DFT results

r²SCAN+rVV10 gives polar orthorhombic (Pca21) Hf0.5Zr0.5O2 ((011) film at +3% biaxial strain, one quasi-random Hf16Zr16O64 cell, single domain, axis 1 the long one and 3 along the polarization as counted from fluorite) (remark: not checked against measurements) an effective d33 of a film clamped by its substrate, along the film normal of -3.87 pm/V.
DFT (r2SCAN) gives wurtzite GaN with La on 16.7% of the cation sites ((0001) film at +1% biaxial strain, one quasi-random Ga40La8N48 cell, single domain) (remark: the same calculation in r2SCAN+rVV10 missed its lab check) an effective d33 of a film clamped by its substrate, along the film normal of 3.55 pm/V.
DFT (r2SCAN) predicts that wurtzite GaN with Sc on 33.3% of the cation sites ((0001) film at +1% biaxial strain, one quasi-random Ga32Sc16N48 cell, single domain) (remark: the same calculation in r2SCAN+rVV10 missed its lab check) has an effective d33 of a film clamped by its substrate, along the film normal of 9.33 pm/V.
r²SCAN+rVV10 predicts that Nd-substituted polar orthorhombic HfO2 with Nd on 6.25% of cation sites and 1.56% of the O sites vacant to compensate it ((001) thin film under +2% epitaxial strain, equal biaxial, one Hf30Nd2O63 SQS supercell, single-domain, Cartesian 1 along the longest lattice vector of the polar cell, 3 along +P with fluorite as the zero of polarization) (remark: not checked against measurements) has an effective d33 of a film clamped by its substrate, along the film normal of -6.24 pm/V.
r²SCAN+rVV10 gives wurtzite GaN with Gd on 33.3% of the cation sites ((0001) film at +2% biaxial strain, one quasi-random Ga32Gd16N48 cell, single domain) (remark: this method missed its lab check) an effective d33 of a film clamped by its substrate, along the film normal of 9.04 pm/V.
DFT-PBEsol predicts that Al-substituted polar orthorhombic HfO2 with Al on 6.25% of cation sites and 1.56% of the O sites vacant to compensate it ((111) thin film under +1% epitaxial strain, equal biaxial, one Hf30Al2O63 SQS supercell, single-domain, Cartesian 1 along the longest lattice vector of the polar cell, 3 along +P with fluorite as the zero of polarization) (remark: not checked against measurements) has an effective d33 of a film clamped by its substrate, along the film normal of -2.17 pm/V.
DFT-PBEsol predicts that wurtzite GaN with 50% Gd on the cation sublattice (0 GPa, Ga24Gd24N48 quasirandom supercell, single configuration, one polar domain) (remark: the same calculation in r2SCAN+rVV10 missed its lab check) has a thin-film piezoelectric coefficient d33,f along c, substrate-clamped of 13.75 pm/V.
r²SCAN+rVV10 gives polar orthorhombic HfO2 (space group Pca2_1) with 12.5% of the cations replaced by Al and 12.5% by Nb (no applied stress, random alloy modelled by one Hf24Al4Nb4O64 SQS, single-domain, axis convention: 1 the longest axis, 3 parallel to P on the fluorite-referenced branch) (remark: not checked against measurements) a thin-film piezoelectric coefficient d33,f along c, substrate-clamped of -6.58 pm/V.
DFT (LDA) predicts that Lu-substituted polar orthorhombic Hf0.5Zr0.5O2 with Lu on 6.25% of cation sites and 1.56% of the O sites vacant to compensate it ((111) thin film under +2% epitaxial strain, equal biaxial, one Hf15Zr15Lu2O63 SQS supercell, single-domain, Cartesian 1 along the longest lattice vector of the polar cell, 3 along +P with fluorite as the zero of polarization) (remark: not checked against measurements) has an effective d33 of a film clamped by its substrate, along the film normal of 1.02 pm/V.
r²SCAN+rVV10 predicts that wurtzite-type AlN with calcium substituted on 8.33% and zirconium on 8.33% of the cation sites ((0001) film, 0% epitaxial strain, one Al40Ca4Zr4N48 SQS supercell, single-domain state) (remark: this method missed its lab check) has an effective d33 of a film clamped by its substrate, along the film normal of 6.02 pm/V.
DFT-PBEsol gives polar orthorhombic (Pca21) Hf0.5Zr0.5O2 with Be on 3.12% of the cation sites and compensating vacancies on 1.56% of the O sites ((001) film at 0% biaxial strain, one quasi-random Zr16Hf15BeO63 cell, single domain, axis 1 the long one and 3 along the polarization as counted from fluorite) (remark: not checked against measurements) an effective d33 of a film clamped by its substrate, along the film normal of -3.67 pm/V.
DFT (LDA) predicts that wurtzite Al0.67Sc0.33N with 16.7% B on the cation sublattice ((0001) film, -2% epitaxial strain, one Al24Sc16B8N48 SQS supercell, single-domain state) (remark: the same calculation in r2SCAN+rVV10 missed its lab check) has an effective d33 of a film clamped by its substrate, along the film normal of 9.16 pm/V.
DFT (r2SCAN) gives wurtzite-type GaN with calcium substituted on 16.7% and hafnium on 16.7% of the cation sites ((0001) film, -2% epitaxial strain, one Ga32Ca8Hf8N48 SQS supercell, single-domain state) (remark: the same calculation in r2SCAN+rVV10 missed its lab check) an effective d33 of a film clamped by its substrate, along the film normal of 3.03 pm/V.
r²SCAN+rVV10 gives wurtzite-type AlN with calcium substituted on 16.7% and silicon on 16.7% of the cation sites ((0001) film, -2% epitaxial strain, one Al32Ca8Si8N48 SQS supercell, single-domain state) (remark: this method missed its lab check; functionals disagree widely) an effective d33 of a film clamped by its substrate, along the film normal of 1.96 pm/V.
DFT-PBEsol gives Ce-substituted Pca2₁ HfO2, 6.25% of cation sites ((111) thin film under -3% epitaxial strain, equal biaxial, one Hf30Ce2O64 SQS supercell, single-domain, Cartesian 1 along the longest lattice vector of the polar cell, 3 along +P with fluorite as the zero of polarization) (remark: not checked against measurements) an effective d33 of a film clamped by its substrate, along the film normal of -4.13 pm/V.
DFT (LDA) gives ZrO2 in space group Pca2₁ (No. 29) (coherently strained (111) film, +2% biaxial, single ferroelectric domain, 1-axis long, 3-axis parallel to the fluorite-referenced polarization) (remark: not checked against measurements) an effective d33 of a film clamped by its substrate, along the film normal of -0.52 pm/V.
DFT-PBEsol gives wurtzite-type AlN with zinc substituted on 8.33% and silicon on 8.33% of the cation sites ((0001) film, -1% epitaxial strain, one Al40Zn4Si4N48 SQS supercell, single-domain state) (remark: the same calculation in r2SCAN+rVV10 missed its lab check) an effective d33 of a film clamped by its substrate, along the film normal of 3.41 pm/V.
r²SCAN+rVV10 gives wurtzite AlN with 33.3% Sc on the cation sublattice ((0001) film, -1% epitaxial strain, one Al32Sc16N48 SQS supercell, single-domain state) (remark: not checked against measurements) an effective d33 of a film clamped by its substrate, along the film normal of 9.13 pm/V.
DFT (r2SCAN) gives Si-substituted Pca2₁ ZrO2, 6.25% of cation sites ((111) thin film under -2% epitaxial strain, equal biaxial, one Zr30Si2O64 SQS supercell, single-domain, Cartesian 1 along the longest lattice vector of the polar cell, 3 along +P with fluorite as the zero of polarization) (remark: not checked against measurements; the polar phase is strongly distorted) an effective d33 of a film clamped by its substrate, along the film normal of -14.07 pm/V.
DFT (LDA) gives wurtzite-type AlN with zinc substituted on 8.33% and zirconium on 8.33% of the cation sites ((0001) film, +1% epitaxial strain, one Al40Zn4Zr4N48 SQS supercell, single-domain state) (remark: the same calculation in r2SCAN+rVV10 missed its lab check) an effective d33 of a film clamped by its substrate, along the film normal of 7.76 pm/V.
DFT (LDA) predicts that wurtzite AlN ((0001) film at +1% biaxial strain, single domain) (remark: not checked against measurements) has an effective d33 of a film clamped by its substrate, along the film normal of 5.43 pm/V.
DFT (r2SCAN) gives Al-substituted polar orthorhombic ZrO2 with Al on 6.25% of cation sites and 1.56% of the O sites vacant to compensate it ((001) thin film under -3% epitaxial strain, equal biaxial, one Zr30Al2O63 SQS supercell, single-domain, Cartesian 1 along the longest lattice vector of the polar cell, 3 along +P with fluorite as the zero of polarization) (remark: not checked against measurements; functionals disagree widely) an effective d33 of a film clamped by its substrate, along the film normal of -0.61 pm/V.
DFT (r2SCAN) predicts that wurtzite AlN with 8.33% Sc on the cation sublattice ((0001) film, -1% epitaxial strain, one Al44Sc4N48 SQS supercell, single-domain state) (remark: not checked against measurements) has an effective d33 of a film clamped by its substrate, along the film normal of 4.11 pm/V.
DFT (r2SCAN) predicts that polar orthorhombic (Pca21) Hf0.5Zr0.5O2 with Sc on 6.25% of the cation sites and compensating vacancies on 1.56% of the O sites ((111) film at -2% biaxial strain, one quasi-random Hf15Zr15Sc2O63 cell, single domain, axis 1 the long one and 3 along the polarization as counted from fluorite) (remark: not checked against measurements) has an effective d33 of a film clamped by its substrate, along the film normal of -2.83 pm/V.
r²SCAN+rVV10 predicts that wurtzite AlN with In on 16.7% of the cation sites ((0001) film at +1% biaxial strain, one quasi-random Al40In8N48 cell, single domain) (remark: this method missed its lab check) has an effective d33 of a film clamped by its substrate, along the film normal of 4.61 pm/V.
r²SCAN+rVV10 predicts that polar orthorhombic (Pca21) HfO2 with Ti on 6.25% of the cation sites ((001) film at +1% biaxial strain, one quasi-random Hf30Ti2O64 cell, single domain, axis 1 the long one and 3 along the polarization as counted from fluorite) (remark: not checked against measurements) has an effective d33 of a film clamped by its substrate, along the film normal of -5.59 pm/V.
DFT (r2SCAN) predicts that wurtzite GaN with 16.7% Gd on the cation sublattice ((0001) film, -2% epitaxial strain, one Ga40Gd8N48 SQS supercell, single-domain state) (remark: the same calculation in r2SCAN+rVV10 missed its lab check) has an effective d33 of a film clamped by its substrate, along the film normal of 2.21 pm/V.
DFT-PBEsol predicts that polar orthorhombic (Pca21) HfO2 with Sc on 12.5% of the cation sites and compensating vacancies on 3.12% of the O sites ((111) film at 0% biaxial strain, one quasi-random Hf28Sc4O62 cell, single domain, axis 1 the long one and 3 along the polarization as counted from fluorite) (remark: not checked against measurements) has an effective d33 of a film clamped by its substrate, along the film normal of -1.75 pm/V.
DFT (LDA) predicts that wurtzite GaN with Zn on 16.7% of the cation sites and Ti on 16.7% of the cation sites ((0001) film at 0% biaxial strain, one quasi-random Ga32Zn8Ti8N48 cell, single domain) (remark: the same calculation in r2SCAN+rVV10 missed its lab check) has an effective d33 of a film clamped by its substrate, along the film normal of 3.23 pm/V.
r²SCAN+rVV10 gives La-substituted polar orthorhombic Hf0.5Zr0.5O2 with La on 12.5% of cation sites and 3.12% of the O sites vacant to compensate it ((001) thin film under 0% epitaxial strain, equal biaxial, one Hf14Zr14La4O62 SQS supercell, single-domain, Cartesian 1 along the longest lattice vector of the polar cell, 3 along +P with fluorite as the zero of polarization) (remark: not checked against measurements) an effective d33 of a film clamped by its substrate, along the film normal of -1.60 pm/V.
DFT (LDA) predicts that wurtzite Al0.75Sc0.25N with 8.33% Ga on the cation sublattice ((0001) film, 0% epitaxial strain, one Al32Sc12Ga4N48 SQS supercell, single-domain state) (remark: the same calculation in r2SCAN+rVV10 missed its lab check) has an effective d33 of a film clamped by its substrate, along the film normal of 9.76 pm/V.
r²SCAN+rVV10 predicts that w-Al0.75Sc0.25N with 6.25% O on the anion sublattice and 2.08% compensating vacancies on the cation sublattice ((0001) film, +1% epitaxial strain, one Al35Sc12N45O3 SQS supercell, single-domain state) (remark: this method missed its lab check) has an effective d33 of a film clamped by its substrate, along the film normal of 10.12 pm/V.